DFT results

Compound & Theory & Remark & Nearest-neighbour Al_ads–Ru_surf distance [angstrom] & Nearest-neighbour C_ads–Ru_surf distance [angstrom] & r$_{max}$(Al–C), adsorbate-internal bonds [angstrom] & Intra-adsorbate C–H bond length [angstrom] \\
\hline
Al(CH$_{3}$)$_{2}$/Ru(10-11) adsorption system & rev-vdW-DF2 & some starts fell apart, so it may be short-lived & 2.56 & 2.27 & 2.22 & 1.10 \\